First-principles data

| crystal | space group | theory | absorption of a small sphere in water (400 to 700 nm) [μm²/μm³] | absorption of a small sphere in water (700 to 1350 nm) [μm²/μm³] |
|---|---|---|---|---|
| Ba2Au3Zn2 | Cmcm | r²SCAN | 30 | 5.5 |
| cubic Au₂MgY | Fm-3m | r²SCAN | 35 | 2.6 |
| tetragonal Al₅RhSr | P4/mmm | r²SCAN | 16 | 5.6 |
| tetragonal Ag₂AlMgTe₄ | I-4 | r2SCAN+rVV10 | 2.3 | 12 |
| orthorhombic Cu₅Ga₃ | Cmcm | r²SCAN | 14 | 3.5 |
| trigonal Ag₂Cl₉Rb₃Sn | P-3m1 | r2SCAN+rVV10 | 8.3 | 3.6 |
| hexagonal BaHgSn | P6₃/mmc | r²SCAN | 17 | 4.8 |
| cubic PtY₄Zn | F-43m | r²SCAN | 18 | 5.7 |
| orthorhombic Al₂GaRu₃ | Cmmm | r²SCAN | 26 | 3.0 |
| orthorhombic Ag₃La₂Y₃ | Immm | r²SCAN | 26 | 5.3 |
| TiVSnC | P-3m1 | r²SCAN | 13 | 5.8 |
| FePtAl2 | Fm-3m | r²SCAN | 21 | 4.5 |
| tetragonal Ba₂Ge₄Pd₃Zn | P-4m2 | r²SCAN | 28 | 6.2 |
| orthorhombic Cu₄Mg₄Y₃ | Immm | r²SCAN | 28 | 4.8 |
| Pt5InSb | P4/mmm | r²SCAN | 14 | 2.6 |
| orthorhombic MoTa₂ | Cmcm | r²SCAN | 13 | 4.8 |
| monoclinic AuCuSe₂ | C2/m | r2SCAN+rVV10 | 26 | 3.4 |
| orthorhombic AlCuNb | Amm2 | r²SCAN | 16 | 3.7 |
| orthorhombic SbSn₃ | C222 | r2SCAN+rVV10 | 7.0 | 1.7 |
| orthorhombic CaGa₇Ni₅ | Imm2 | r²SCAN | 16 | 4.6 |
| orthorhombic NbSiTa | Fmmm | r²SCAN | 11 | 5.0 |
| orthorhombic Ca₂Rh₂Zn | Immm | r²SCAN | 19 | 6.6 |
| tetragonal CCrGaSc₂ | P4/mmm | r²SCAN | 12 | 6.7 |
| double perovskite MgO₆OsSr₂ | - | r²SCAN | 3.8 | 1.1 |
| orthorhombic OSc₄SnZn | Cmcm | r²SCAN | 20 | 6.0 |
| monoclinic Ba₂CaSe₄Y | P2/m | r2SCAN+rVV10 | 1.2 | 23 |
| monoclinic Cl₆Sn₂Tl | C2/m | r2SCAN+rVV10 | 12 | 11 |
| cubic AuGaPdSc | F-43m | r²SCAN | 26 | 4.3 |
| LaY4Bi5 | Immm | r2SCAN+rVV10 | 11 | 4.2 |
| tetragonal AlCuNi₂ | P4/mmm | r²SCAN | 19 | 3.7 |
| tetragonal AlNiPdZn | P4mm | r²SCAN | 28 | 5.6 |
| orthorhombic GaRh₃Zn₃ | Cmmm | r²SCAN | 20 | 7.2 |